* Ag diffusion along the coincidence interface of Cu(111) with C-terminated 3C-SiC(-1-1-1), 13:9 lattice match, 13.9° rotation, strains of -1.4% and -1.4% in SiC: r²SCAN (remark: this method missed its lab check; an idealized interface) energy of substitutional Ag relative to the lowest-energy Ag configuration there 0.00 eV, energy of the Ag_Cu–V_Cu pair relative to the most stable Ag state there 0.42 eV
* Ag interface diffusion at the Rh(111) ∥ α-Al2O3(0001) CSL interface (Al-terminated), 3:1 lattice match, 30° rotation, strains of -2.2% and -2.2% in Al2O3: PBEsol (remark: the same calculation in r2SCAN missed its lab check; an idealized interface; the cell's two interfaces act on each other across the thin layer) energy of substitutional Ag relative to the lowest-energy Ag configuration there 0.00 eV, energy of the Ag_Rh–V_Rh pair relative to the most stable Ag state there 0.44 eV